Computed values

| compound | space group | functional | remark | mixing energy relative to SnF4 and TiF4 in the I4/mmm structure [meV atom⁻¹] |
|---|---|---|---|---|
| TiSnF8 | #65 | vdW-DF-cx | doubtful: the cell and its end members may not have kept one structure | 0.581 |